dichloro(tetramethylethylenediamine)cobalt adsorbed on α-cristobalite SiO2(101) with 4.9 single silanols per nm², coverage 0.61 per nm², intact by r2SCAN+rVV10 (remark: this method missed its lab check) => Ead (negative values indicate attraction to the surface) -1.29 eV
H2S adsorbed on the clean α-MoO3(010) surface, coverage 0.77 per nm², intact by ωB97M-V//r2SCAN+rVV10 (remark: not checked against measurements) => Ead (negative values indicate attraction to the surface) -0.22 eV
atomic Cl adsorbed on Ni-terminated δ-Ni2Si(100) (axes b < a < c) by RPBE//rev-vdW-DF2 (remark: the same calculation in rev-vdW-DF2 missed its lab check) => adsorption energy, with more negative values meaning stronger binding -3.08 eV, E_f (vs. HCl(g), H2(g)) -0.88 eV
HNMe2 adsorbed on Si(100)-(2×1), with one H on each dimer atom, coverage 0.85 per nm², intact by ωB97M-V//r2SCAN+rVV10 (remark: not checked against measurements) => Ead (negative values indicate attraction to the surface) -0.37 eV
MoF6 on amorphous HfO2 with 6.7 OH/nm², coverage 0.84 per nm², intact by RPA@PBEsol//r2SCAN+rVV10 (remark: not checked against measurements; partly dissociated, with a bond stretched by over 18%; one small patch, and a learned potential made the glass; a bond of the surface opens) => Ead (negative values indicate attraction to the surface) -2.14 eV
IrO3 adsorbed on the Ir(211) surface by r2SCAN+rVV10//rev-vdW-DF2 (remark: the same calculation in rev-vdW-DF2 missed its lab check) => adsorption energy, with more negative values meaning stronger binding -5.10 eV, E_f [reference phases: Ir(s), H2O(g), H2(g)] 2.12 eV
AlHI2 adsorbed on Al-terminated θ-CuAl2(001) by RPBE//rev-vdW-DF2 (remark: the same calculation in rev-vdW-DF2 missed its lab check) => adsorption energy, with more negative values meaning stronger binding -1.26 eV, E_f [reference phases: Al(s), HI(g), H2(g)] -2.70 eV
SiMe2(NMe2)2 adsorbed on fluorinated wurtzite ZnO(10-10), with 11.9 F per nm², coverage 0.75 per nm², intact by RPBE-D3//r2SCAN+rVV10 (remark: not checked against measurements; the surface is metastable, as it has a lower form; a bond of the surface opens) => Ead (negative values indicate attraction to the surface) -1.52 eV
Mo(C6H6)2/θ-TaN(0001), bare Ta termination, coverage 1.12 per nm², intact by rev-vdW-DF2 (remark: the same calculation in r2SCAN+rVV10 missed its lab check; partly dissociated, with a bond stretched by over 18%; the surface is metastable, as it has a lower form) => Ead (negative values indicate attraction to the surface) -4.33 eV
MeNH2 adsorbed on bare monoclinic ZrO2(-111), coverage 0.75 per nm², intact by ωB97M-V//r2SCAN+rVV10 => Ead (negative values indicate attraction to the surface) -1.53 eV
(CH3)2AlCl adsorbed on unterminated NiO(100), coverage 0.73 per nm², intact by RPBE-D3//r2SCAN+rVV10 (remark: not checked against measurements; no Hubbard U; counts from the monomer, though the vapour can be largely dimers) => Ead (negative values indicate attraction to the surface) -2.20 eV
SiMe4 adsorbed on amorphous Al2O3 with 7.2 OH per nm², coverage 0.90 per nm², intact by ωB97M-V//r2SCAN+rVV10 (remark: not checked against measurements; one small patch, and a learned potential made the glass; the surface is metastable, as it has a lower form) => Ead (negative values indicate attraction to the surface) -0.60 eV